We ran GGA-PBE on trigonal Cl1 I2 Na3(11-20) surface in #164 (6.6 Å thick film) and found that its average nearest-neighbor distance ⟨dNN⟩ is 2.985 Å, its slab thickness d between the centres of the outermost atoms is 4.754 Å and its shortest interatomic contact is 2.783 Å.

We ran PBE+D3(BJ) on a sheet of CrSiTe3 in R-3 (1 layer) and found that its average nearest-neighbor distance ⟨dNN⟩ is 2.523 Å, its z_max − z_min of the atomic positions is 3.459 Å and its lattice parameter a is 6.732 Å.

When rock-salt GeTe(100) surface (6.0 Å thick film) is calculated with GGA-PBEsol (remark: doubtful: the cells may differ in a second way, such as a distortion that only some of them made, so their differences needn't come from the stated change), the average nearest-neighbor distance ⟨dNN⟩ is 2.700 Å, the slab thickness d between the centres of the outermost atoms is 3.062 Å and the shortest interatomic contact is 2.700 Å.

When a two-dimensional crystal of rhombohedral SbI₃ (layer number N = 1) is calculated with DFT-LDA, the computed bandgap is 2.15 eV. Experimentally, bulk SbI3 (R-3) has a band gap of 2.3 eV.

When the (111) surface of Cu in Fm-3m (4.1 Å film) is calculated with DFT-LDA, the density of electronic states g(E) within roughly 0.2 eV on either side of the Fermi level is 0.347 states/eV per atom.

We ran PET-OMat-S (machine-learned potential) on BaSrZn2O2S2 in Amm2 and found that its cell volume per atom is 19.2 Å3/atom.

When a neutral Al-on-S antisite defect in hexagonal Al2 S1 Se1 in #187 (72 atoms per supercell) is calculated with PBE+D3(BJ), the mean radial displacement of the defect's first coordination shell (positive outward) is 0.390 Å and the maximum host-atom displacement is 0.490 Å.

When Tl2SrPbI6 in C2/m is calculated with r²SCAN, the effective mass of electrons is 0.39 m_0.